Computed values

Task: estimate the PBE+U result for hexagonal Gd$_{3}$Fe$_{11}$B$_{4}$ (P6/mmm).
Answer: V/N 12.6 A^3/atom

Task: estimate the SevenNet-l3i5+D3(BJ) (machine-learned potential) result for Cu2AlGaO4 (P-3m1).
Answer: V/N 10.5 A^3/atom

Q: What does PET-OMat-S (machine-learned potential) give for rhombohedral ordered Ga$_{0.2}$Al$_{0.8}$P$_{0.8}$As$_{0.2}$ (R3m) (under 4 GPa pressure)?
A: The V/N is 20.4 A^3/atom.

Task: estimate the MACE-MPA-0 (machine-learned potential) result for BaAl2TiO6 (P21/m).
Answer: V/N 14.1 A^3/atom

Q: What does PET-OMat-S (machine-learned potential) give for Fe5B2Si (I4/mcm) (-2.4% biaxial strain in the (001) plane)?
A: The V/N is 9.5 A^3/atom.

Q: What does PBEsol give for monoclinic GeSiN$_{2}$O (P2$_{1}$) (+2.4% equibiaxial strain in (001))?
A: The V/N is 13.4 A^3/atom.

Task: estimate the PET-MAD-S 1.6 (machine-learned potential) result for monoclinic Ta$_{2}$N$_{2}$PCl (Pc) (+2% equibiaxial strain in (010)).
Answer: V/N 14.6 A^3/atom

Q: What does PBEsol give for tetragonal Hf$_{2}$Ag (I4/mmm) (under 6 GPa pressure)?
A: The V/N is 19.0 A^3/atom.

Task: estimate the MACE-MPA-0+D3(BJ) (machine-learned potential) result for rhombohedral CaMgPBr (R3m).
Answer: V/N 23.8 A^3/atom

Task: estimate the PET-OMat-S (machine-learned potential) result for Pb5SSe2Te2 (R3m) (+1.2% biaxial strain in the (0001) plane).
Answer: V/N 31.8 A^3/atom

Task: estimate the PBE result for KCuH2O2 (Amm2) (at 6 GPa).
Answer: V/N 10.7 A^3/atom

Q: What does PET-OMat-S (machine-learned potential) give for tetragonal CuMnSb (I$\bar{4}$m2) (-3% axial strain in the [100] direction)?
A: The V/N is 18.8 A^3/atom.

Task: estimate the r2SCAN+D4 result for monoclinic BiSbS$_{3}$ (C2) (+2% equibiaxial strain in (001)).
Answer: V/N 27.2 A^3/atom

Task: estimate the PBEsol result for tetragonal Pb$_{3}$ZrO$_{5}$ (I4/mcm) (under 6 GPa pressure).
Answer: V/N 14.9 A^3/atom

Q: What does PBEsol give for tetragonal VMo$_{4}$Si$_{10}$ (I4/mmm) (+0.8% axial strain in the [001] direction)?
A: The V/N is 13.2 A^3/atom.

Task: estimate the PBEsol result for tetragonal ordered Ca$_{0.5}$Sr$_{0.5}$PbO$_{3}$ (P4/mmm).
Answer: V/N 15.0 A^3/atom